{"compound": "Ge12PSi29Sn6", "space_group": "P1, triclinic", "method": "DFT (r2SCAN)", "a [Å]": 10.52, "unit cell dimension b [Å]": 10.52, "lattice parameter c [Å]": 11.26}
{"compound": "Ca2GaBi4", "space_group": "I4/mmm", "system": "neutral Ca vacancy, 28-atom cell, from the pure elements", "method": "PET-MAD-S 1.6 (machine-learned potential)", "formation enthalpy [eV]": 2.57}
{"compound": "Cu5Ga7Sc", "space_group": "C2, monoclinic", "system": "C_i⁰, 26-site supercell, all Δμ = 0 relative to the elemental phases", "method": "DFT-LDA", "remark": "doubtful: it includes the strain energy of another functional's geometry", "formation enthalpy [eV]": 2.87}
{"compound": "Mg3Pd4Sb", "space_group": "R-3m, rhombohedral", "system": "As_Sb, 1-in-4 replacement", "method": "hybrid DFT (HSE06)", "mean density of states in a window of roughly ±0.4 eV centred on E_F [states/eV per atom]": 0.228}
{"compound": "C2Ni5Pd", "space_group": "C2, monoclinic", "method": "BEEF-vdW", "mean density of states in a window of roughly ±0.4 eV centred on E_F [states/eV per atom]": 0.577}
{"compound": "MnS2", "space_group": "P-3m1", "system": "sheet, 3 layers", "method": "DFT-LDA", "mean density of states in a window of roughly ±0.2 eV centred on E_F [states/eV per atom]": 0.650, "spin polarization around the Fermi energy [%]": -20.44, "maximum local spin moment [μ_B]": 2.276, "magnetocrystalline anisotropy per atom (positive favours an easy axis over an easy plane) [meV atom⁻¹]": -0.078, "magnetocrystalline anisotropy energy per unit film area (positive for an easy axis) [mJ/m²]": -1.291, "m_L (most magnetic element) [μ_B]": -0.005}
{"compound": "B3V", "space_group": "C2/m, monoclinic", "system": "(001) surface plane, d_slab = 16.5 Å", "method": "DFT-LDA", "work function [eV]": 4.66}
{"compound": "AgBO4Zn2", "space_group": "I-42m, tetragonal", "system": "(100) surface plane, d_slab = 7.1 Å", "method": "hybrid DFT (HSE06)", "E_vac − E_CBM [eV]": 5.24}
{"compound": "AuPd4", "space_group": "Immm, orthorhombic", "method": "DFT (PBEsol)", "min. optical phonon freq. at Γ (imag. as negative) [cm⁻¹]": 67.64}
{"compound": "A15 AuV3", "space_group": "Pm-3n, cubic", "system": "Re_V, 1-in-24 replacement", "method": "DFT-LDA", "mean density of states in a window of roughly ±0.4 eV centred on E_F [states/eV per atom]": 1.387, "spin polarization around the Fermi energy [%]": 2.73, "net spin magnetic moment per cell [μ_B]": 5.25, "maximum local spin moment [μ_B]": 0.412}
{"compound": "Cs5AgBr4", "space_group": "I4/mmm", "system": "(110) surface, 3.6 Å film", "method": "PET-OMat-S (machine-learned potential)", "surface energy σ [J m⁻²]": 0.09}
{"compound": "Cd5S2Se3", "space_group": "C2", "system": "(100) surface, 9.5 Å film", "method": "hybrid DFT (HSE06)", "surface energy σ [J m⁻²]": 0.68}
{"compound": "HfZrMoIr", "space_group": "F-43m", "system": "neutral Ir vacancy, 32-atom cell", "method": "DFT (PBEsol)", "mean density of states in a window of roughly ±0.4 eV centred on E_F [states/eV per atom]": 0.857}
{"compound": "AsB2InP2", "space_group": "P3m1, trigonal", "system": "(11-20) surface plane, d_slab = 3.5 Å", "method": "DFT (r2SCAN)", "average nearest-neighbor distance [Å]": 1.996, "extent of the slab's atomic coordinates along the surface normal [Å]": 2.833, "shortest interatomic distance [Å]": 1.841}
{"compound": "CuRhScSi2", "space_group": "I-4m2, tetragonal", "system": "(100) surface plane, d_slab = 7.7 Å", "method": "AM05", "work function [eV]": 3.94}
{"compound": "Cr3N2", "system": "(0001)-oriented film, thickness of about 7 Å, with substitution of the outermost N by C", "method": "HSE03", "mean density of states in a window of roughly ±0.2 eV centred on E_F [states/eV per atom]": 0.560}
{"compound": "BaMo3Te3", "space_group": "P63/m, hexagonal", "system": "(0001) surface plane, d_slab = 11.4 Å", "method": "hybrid DFT (HSE06)", "work function [eV]": 3.24}
{"compound": "AsSc2Te", "space_group": "R-3m, rhombohedral", "system": "(11-20) surface plane, d_slab = 13.8 Å", "method": "r2SCAN+rVV10", "surface energy σ [J m⁻²]": 1.26}
{"compound": "TeSe2", "space_group": "R-3m", "method": "rVV10", "calculated bandgap [eV]": 0.00}
{"compound": "Ni3Sn-type AlLa3", "space_group": "P63/mmc, hexagonal", "expt.": "band gap 0 eV (a metal, no gap)", "method": "TM", "calculated bandgap [eV]": 0.00}
{"compound": "Cu4Ga2ScZr", "space_group": "P-6m2, hexagonal", "system": "Sc_Ga⁰, 32 atoms/cell", "method": "DFT (PBEsol)", "mean density of states in a window of roughly ±0.4 eV centred on E_F [states/eV per atom]": 0.473}
{"compound": "PV3", "space_group": "I-4, tetragonal", "method": "DFT (PBEsol)", "bulk modulus [GPa]": 220}
{"compound": "AlC2Ta3", "space_group": "P63/mmc, hexagonal", "system": "Si_C, 1-in-16 replacement", "method": "hybrid DFT (HSE06)", "mean density of states in a window of roughly ±0.4 eV centred on E_F [states/eV per atom]": 0.148}
{"compound": "K2PdS2", "space_group": "Pbam, orthorhombic", "system": "(100) surface plane, d_slab = 6.8 Å", "method": "hybrid DFT (HSE06)", "ionization potential [eV]": 3.30}